LaBaF6 [P-1] by r²SCAN shifted to the HSE06 gap => refractive index at long wavelengths 1.67, electronic permittivity 2.79, refractive index at 589 nm 1.76, birefringence at long wavelengths 0.176, birefringence at 589 nm 0.294, Abbe number 5.7
SrPd2As2 [P4/mmm] by r2SCAN meta-GGA => mean Bader basin volume (Sr) 18.5 Å³, mean Bader basin volume (Pd) 19.8 Å³, mean Bader basin volume (As) 21.5 Å³
Ta2WMo3 [Cmmm] by r2SCAN meta-GGA => reflectance (450 nm) 53 %, reflectance (550 nm) 51 %, reflectance (633 nm) 56 %, reflectance (650 nm) 58 %
GaPr2 [Pnma] by r2SCAN meta-GGA => electrons per atom (filled shells, Pr 5d) 2.2, band centre from the Fermi level (filled shells, Pr 5d) -1.41 eV, electrons per atom (filled shells, Ga 4s) 1.2, band centre from the Fermi level (filled shells, Ga 4s) -6.01 eV, electrons per atom (filled shells, Ga 4p) 2.2, band centre from the Fermi level (filled shells, Ga 4p) -1.53 eV
Sr2Sc4As3O2 [I4/mmm] by r2SCAN meta-GGA => shear modulus 51.3 GPa, Young's modulus 127 GPa, Poisson ratio 0.23, density 4.63 g/cm³, hydrostatic bulk modulus 75.1 GPa, universal anisotropy index 0.29
MoLiFr2I6 [Fm-3m] by r²SCAN+U+rVV10 => nearest neighbours (Mo–I) 2.84 Å, nearest neighbours (Li–I) 2.98 Å, nearest neighbours (Fr–I) 4.11 Å
Bi8AlBa4 [Pmm2] by r²SCAN+rVV10 => electrons per atom (filled shells, Ba 5p) 6.0, band centre from the Fermi level (filled shells, Ba 5p) -13.97 eV, electrons per atom (filled shells, Al 3p) 2.1, electrons per atom (filled shells, Bi 6s) 1.9, band centre from the Fermi level (filled shells, Bi 6s) -10.71 eV, electrons per atom (filled shells, Bi 6p) 3.7
barium chromate [Pnma] by r²SCAN shifted to the HSE06 gap => onset of direct absorption at 1 per μm 4.41 eV, calculated onset above band gap 0.02 eV, onset of direct absorption at 10 per μm 4.47 eV, direct absorption at 589 nm 0.00 per μm, efficiency of an ideal solar cell 0.5 μm thick by direct absorption 0.0 %
Ga4AuIr3Y2 [P-4m2] by r2SCAN meta-GGA => states at the Fermi level 0.48 per eV per atom
Ba3Sr3As4P2 [P-62m] by r²SCAN+rVV10 => energy above hull 39 meV/atom, cohesive energy 3.91 eV/atom, density 4.44 g/cm³
Bi2Y2Ca [P4/mbm] by r²SCAN+rVV10 => volume 30.1 Å³ per atom
Rb3ZnNi2F9 [P-3m1] by HSE06 hybrid DFT => calculated least direct gap 6.27 eV